We ran r2SCAN on (111) cleavage through a layer of substitutional Se on Rh sites in Rh [Fm-3m] (Γ_Se = 4.0 nm⁻² (1 per 4 primitive 2D cells), cell charge q = 0, cut between atomic planes spaced by 2.19 Å, post-cleavage state with Se on the geometry-optimized surface) (remark: r2SCAN probably overstates the clean faces' magnetism) and found that its work function Φ (of the face with Se) is 4.9 eV.